niobium silicide Nb₂Si in No. 140
functional: r2SCAN
electronic density of states near the Fermi level (within about 0.2 eV): 0.638 states/eV per atom
Voigt–Reuss–Hill shear modulus: 103.5 GPa
Young's modulus (Voigt–Reuss–Hill average): 265.2 GPa
C11: 315.2 GPa
C12: 138.1 GPa
C13: 152.5 GPa

Y₃Au₂In intermetallic in No. 123, -2% biaxial strain in the (100) plane
functional: MS-B86bl
electronic density of states near the Fermi level (within about 0.2 eV): 0.583 states/eV per atom
ΔE vs. the undeformed cell: 6.976 meV atom⁻¹
half-trace of the in-plane stress tensor (compression negative): -2.086 GPa

MgRh₂ intermetallic in No. 227
functional: HSE06
electronic density of states near the Fermi level (within about 0.2 eV): 0.619 states/eV per atom

palladium antimonide PdSb₂ in No. 58
functional: HSE06
electronic density of states near the Fermi level (within about 0.2 eV): 0.320 states/eV per atom

Ta₂Mo intermetallic in No. 12
functional: PBEsol
remark: doubtful: it relaxed to a cell whose proportions differ from the given one's by over 8%
electronic density of states near the Fermi level (within about 0.2 eV): 0.922 states/eV per atom
average electron speed at the Fermi level: 4.983 10⁵ m/s
isotropically averaged Drude plasma energy: 7.090 eV
in-plane Drude plasma frequency: 7.645 eV
ħω_p,c: 5.826 eV
mean ρ0 × λ over crystal directions: 6.441 10⁻¹⁶ Ω m²

YScZr intermetallic in No. 107
functional: r2SCAN
electronic density of states near the Fermi level (within about 0.2 eV): 1.583 states/eV per atom
average electron speed at the Fermi level: 2.213 10⁵ m/s
isotropically averaged Drude plasma energy: 3.350 eV
in-plane Drude plasma frequency: 3.658 eV
ħω_p,c: 2.627 eV
mean ρ0 × λ over crystal directions: 11.32 10⁻¹⁶ Ω m²

Zr₂ZnAl₃ intermetallic in No. 166
functional: HISS
electronic density of states near the Fermi level (within about 0.2 eV): 0.338 states/eV per atom

hafnium titanium nitride Hf₂TiN₂ in No. 160
functional: HSE06
electronic density of states near the Fermi level (within about 0.2 eV): 0.427 states/eV per atom

TiTaGaC in P-3m1, +1.5% biaxial strain in the (0001) plane
functional: HISS
electronic density of states near the Fermi level (within about 0.2 eV): 0.245 states/eV per atom
ΔE vs. the undeformed cell: 8.405 meV atom⁻¹
half-trace of the in-plane stress tensor (compression negative): 6.169 GPa

hafnium zinc aluminum carbide Hf₄ZnAlC₂ in No. 187
functional: PBEsol
electronic density of states near the Fermi level (within about 0.2 eV): 0.557 states/eV per atom
Voigt–Reuss–Hill shear modulus: 81.55 GPa
Young's modulus (Voigt–Reuss–Hill average): 204.3 GPa
C11: 286.5 GPa
C12: 84.12 GPa
C13: 65.71 GPa

Hf2TiSe4Te2 in P3m1
functional: r2SCAN+D3(BJ)-ATM+SOC
electronic density of states near the Fermi level (within about 0.2 eV): 0.223 states/eV per atom

NbMo7 in Cmmm
functional: vdW-DF2
electronic density of states near the Fermi level (within about 0.2 eV): 0.600 states/eV per atom

gold indium telluride AuInTe₄ in No. 12, -3% biaxial strain in the (001) plane
functional: optB86b-vdW
electronic density of states near the Fermi level (within about 0.2 eV): 0.450 states/eV per atom

Nb₄AlC₂As in No. 187
functional: HSE06
electronic density of states near the Fermi level (within about 0.2 eV): 0.307 states/eV per atom

W₄Ag intermetallic in No. 87
functional: WC
remark: doubtful: the average over energy may be far from the value at the Fermi level itself, and can even change the other way
electronic density of states near the Fermi level (within about 0.2 eV): 0.772 states/eV per atom

magnesium lutetium oxide MgLu₃O in No. 221
functional: PBEsol
electronic density of states near the Fermi level (within about 0.2 eV): 0.525 states/eV per atom